Hf2TaNb3N6 (P3m1), neutral missing Nb atom (VNb) (site 1 of 3), 48-site supercell
functional: DFT-r2SCAN
avg. 1NN radial relaxation around the defect (+ outward, − inward): 0.061 Å
greatest distance moved by any host atom: 0.101 Å

SnSi3C (Cm)
functional: DFT-r2SCAN
volume: 17.6 Å^3/atom

V4CrMn (P4/mmm), neutral Cr-on-V antisite (next to 4 Cr, 1 Mn and 9 V), 24-atom cell, from the pure elements
functional: DFT-r2SCAN
defect formation enthalpy ΔH_f: 0.24 eV

PdPtNi3 (Pm)
functional: AM05
remark: doubtful: it includes the strain energy of another functional's geometry
energy relative to the composition-weighted average of Pt2Ni3 and Pd2Ni3 in their Pm forms: 3.336 meV per atom

YScRuAg (P4mm)
functional: DFT-PBEsol
elastic stiffness constant C33: 130.1 GPa
elastic stiffness constant C44: 41.74 GPa
Poisson's ratio (Voigt–Reuss–Hill average): 0.322
polycrystalline longitudinal sound velocity: 4.586 km/s
polycrystalline transverse sound velocity: 2.352 km/s
Debye temperature from elastic constants: 292.6 K

BaTiO3 (C2221), Gd substituting for Ba (site 1 of 2), 1 in 6
functional: DFT-PBEsol
substitutional energy: 0.06 eV

BaTiAs2O8 (P-3), neutral missing As atom (VAs), 36-site supercell
functional: DFT-r2SCAN
net spin magnetisation per cell: 1 Bohr magnetons
maximum spin magnetic moment on a single atom: 0.330 Bohr magnetons

TiPd2Sn(100) surface (I4/mmm), 8.5 Å thick layer
functional: DFT-HSE06
electronic DOS in a window of about ±0.2 eV centered on the Fermi energy: 0.691 states/eV per atom

Cs3ClBr2(10-10) surface (P-3m1), 4.3 Å thick layer
functional: PBEsol+D3(BJ)
electron affinity (EA): 0.65 eV

Hf3Ti2In3 (P6_3/mcm)
functional: MS-PBEl
electronic DOS in a window of about ±0.4 eV centered on the Fermi energy: 1.009 states/eV per atom

V4O9Br (P1), far pair
functional: DFT-PBEsol
minimum distance between the two bromine atoms: 3.591 Å

Ti5Ru (P63/mmc), (10-10) surface, 4.7 Å film
functional: DFT-HSE06
calculated band gap: 0.00 eV